| Formula | Space group | Functional | Result |
|---|---|---|---|
| IrMgSr2 | R3m | r2SCAN+rVV10 | plasma frequency 3.64 eV; rms Fermi velocity 5.30 ×10⁵ m/s; resistivity times mean free path 20.4 ×10⁻¹⁶ Ω m²; lowest plasma frequency 3.55 eV; highest plasma frequency 3.81 eV; resistivity times mean free path along best axis 18.2 ×10⁻¹⁶ Ω m² |
| PtNi5Ti6 | P-1 | r²SCAN | plasma frequency 2.29 eV; rms Fermi velocity 1.87 ×10⁵ m/s; resistivity times mean free path 19.4 ×10⁻¹⁶ Ω m²; lowest plasma frequency 1.78 eV; highest plasma frequency 2.89 eV; resistivity times mean free path along best axis 12.9 ×10⁻¹⁶ Ω m² |
| Zn4Sr2Ba | Immm | r²SCAN | plasma frequency 3.59 eV; rms Fermi velocity 4.29 ×10⁵ m/s; resistivity times mean free path 19.3 ×10⁻¹⁶ Ω m²; lowest plasma frequency 3.30 eV; highest plasma frequency 3.81 eV; resistivity times mean free path along best axis 16.3 ×10⁻¹⁶ Ω m² |
| Pt2Pd5 | C2/m | r²SCAN | plasma frequency 5.75 eV; rms Fermi velocity 3.65 ×10⁵ m/s; resistivity times mean free path 6.92 ×10⁻¹⁶ Ω m²; lowest plasma frequency 5.49 eV; highest plasma frequency 5.95 eV; resistivity times mean free path along best axis 6.66 ×10⁻¹⁶ Ω m² |
| AlPtDy | Pnma | r²SCAN | plasma frequency 3.57 eV; rms Fermi velocity 4.60 ×10⁵ m/s; resistivity times mean free path 19.8 ×10⁻¹⁶ Ω m²; lowest plasma frequency 2.84 eV; highest plasma frequency 3.91 eV; resistivity times mean free path along best axis 17.0 ×10⁻¹⁶ Ω m² |
| Ir2Rh4Sc2C | I4/mmm | r²SCAN | plasma frequency 5.04 eV; rms Fermi velocity 5.34 ×10⁵ m/s; resistivity times mean free path 10.6 ×10⁻¹⁶ Ω m²; lowest plasma frequency 4.96 eV; highest plasma frequency 5.19 eV; resistivity times mean free path along best axis 10.2 ×10⁻¹⁶ Ω m² |
| Mg2SbSe | R-3m | r²SCAN | plasma frequency 4.66 eV; rms Fermi velocity 8.49 ×10⁵ m/s; resistivity times mean free path 20.8 ×10⁻¹⁶ Ω m²; lowest plasma frequency 0.57 eV; highest plasma frequency 5.69 eV; resistivity times mean free path along best axis 14.0 ×10⁻¹⁶ Ω m² |
| InSc7 | Fm-3m | r²SCAN | plasma frequency 2.31 eV; rms Fermi velocity 2.51 ×10⁵ m/s; resistivity times mean free path 23.8 ×10⁻¹⁶ Ω m² |
| SnCo2LaSb | P4/nmm | r²SCAN | plasma frequency 3.20 eV; rms Fermi velocity 3.29 ×10⁵ m/s; resistivity times mean free path 16.6 ×10⁻¹⁶ Ω m²; lowest plasma frequency 1.81 eV; highest plasma frequency 3.71 eV; resistivity times mean free path along best axis 12.7 ×10⁻¹⁶ Ω m² |
| Zn5Ba | P6/mmm | r²SCAN | plasma frequency 5.39 eV; rms Fermi velocity 7.31 ×10⁵ m/s; resistivity times mean free path 13.2 ×10⁻¹⁶ Ω m²; lowest plasma frequency 4.98 eV; highest plasma frequency 6.13 eV; resistivity times mean free path along best axis 10.7 ×10⁻¹⁶ Ω m² |
| CoErSi | Pnma | r²SCAN | plasma frequency 2.29 eV; rms Fermi velocity 2.23 ×10⁵ m/s; resistivity times mean free path 22.4 ×10⁻¹⁶ Ω m²; lowest plasma frequency 1.79 eV; highest plasma frequency 2.79 eV; resistivity times mean free path along best axis 15.4 ×10⁻¹⁶ Ω m² |
| AlCuSc2 | P4/mmm | r²SCAN | plasma frequency 4.05 eV; rms Fermi velocity 4.21 ×10⁵ m/s; resistivity times mean free path 13.7 ×10⁻¹⁶ Ω m²; lowest plasma frequency 4.03 eV; highest plasma frequency 4.09 eV; resistivity times mean free path along best axis 12.8 ×10⁻¹⁶ Ω m² |
| Sn2Ni2Sr2N | C2/m | r²SCAN | plasma frequency 3.54 eV; rms Fermi velocity 4.78 ×10⁵ m/s; resistivity times mean free path 19.7 ×10⁻¹⁶ Ω m²; lowest plasma frequency 2.12 eV; highest plasma frequency 4.10 eV; resistivity times mean free path along best axis 15.1 ×10⁻¹⁶ Ω m² |
| Sn4Sc3La2 | P21/c | r²SCAN | plasma frequency 1.75 eV; rms Fermi velocity 2.34 ×10⁵ m/s; resistivity times mean free path 39.8 ×10⁻¹⁶ Ω m²; lowest plasma frequency 1.31 eV; highest plasma frequency 2.02 eV; resistivity times mean free path along best axis 32.0 ×10⁻¹⁶ Ω m² |
| ZnV7 | R-3m | r²SCAN | plasma frequency 3.96 eV; rms Fermi velocity 2.95 ×10⁵ m/s; resistivity times mean free path 9.89 ×10⁻¹⁶ Ω m²; lowest plasma frequency 3.88 eV; highest plasma frequency 4.11 eV; resistivity times mean free path along best axis 9.22 ×10⁻¹⁶ Ω m² |
| Zn4AgTi | P6/mmm | r²SCAN | plasma frequency 4.95 eV; rms Fermi velocity 5.55 ×10⁵ m/s; resistivity times mean free path 11.9 ×10⁻¹⁶ Ω m²; lowest plasma frequency 4.44 eV; highest plasma frequency 5.83 eV; resistivity times mean free path along best axis 9.31 ×10⁻¹⁶ Ω m² |
| TbSb | Fm-3m | r2SCAN+rVV10 | plasma frequency 2.48 eV; rms Fermi velocity 7.80 ×10⁵ m/s; resistivity times mean free path 63.7 ×10⁻¹⁶ Ω m² |
| Ba3PtBi3 | C2/m | r2SCAN+rVV10 | plasma frequency 1.89 eV; rms Fermi velocity 3.77 ×10⁵ m/s; resistivity times mean free path 56.0 ×10⁻¹⁶ Ω m²; lowest plasma frequency 1.02 eV; highest plasma frequency 2.85 eV; resistivity times mean free path along best axis 27.6 ×10⁻¹⁶ Ω m² |
| Ir2TiZrLa | I-4m2 | r²SCAN | plasma frequency 3.32 eV; rms Fermi velocity 3.38 ×10⁵ m/s; resistivity times mean free path 15.9 ×10⁻¹⁶ Ω m²; lowest plasma frequency 2.81 eV; highest plasma frequency 3.54 eV; resistivity times mean free path along best axis 14.2 ×10⁻¹⁶ Ω m² |
| Rh2ScY | Fm-3m | r²SCAN | plasma frequency 4.80 eV; rms Fermi velocity 6.65 ×10⁵ m/s; resistivity times mean free path 14.7 ×10⁻¹⁶ Ω m² |
| SnRhHo | P-62m | r²SCAN | plasma frequency 3.31 eV; rms Fermi velocity 4.11 ×10⁵ m/s; resistivity times mean free path 20.8 ×10⁻¹⁶ Ω m²; lowest plasma frequency 2.80 eV; highest plasma frequency 4.15 eV; resistivity times mean free path along best axis 13.3 ×10⁻¹⁶ Ω m² |
| AuPd2Hf2 | Cmcm | r²SCAN | plasma frequency 3.50 eV; rms Fermi velocity 4.09 ×10⁵ m/s; resistivity times mean free path 18.0 ×10⁻¹⁶ Ω m²; lowest plasma frequency 3.46 eV; highest plasma frequency 3.54 eV; resistivity times mean free path along best axis 16.2 ×10⁻¹⁶ Ω m² |
| Rh3MgB | Amm2 | r²SCAN | plasma frequency 5.19 eV; rms Fermi velocity 4.41 ×10⁵ m/s; resistivity times mean free path 8.73 ×10⁻¹⁶ Ω m²; lowest plasma frequency 4.50 eV; highest plasma frequency 6.12 eV; resistivity times mean free path along best axis 5.96 ×10⁻¹⁶ Ω m² |
| AgTe2Se3 | I4/mmm | r2SCAN+rVV10 | plasma frequency 6.06 eV; rms Fermi velocity 8.44 ×10⁵ m/s; resistivity times mean free path 14.7 ×10⁻¹⁶ Ω m²; lowest plasma frequency 2.53 eV; highest plasma frequency 7.21 eV; resistivity times mean free path along best axis 11.2 ×10⁻¹⁶ Ω m² |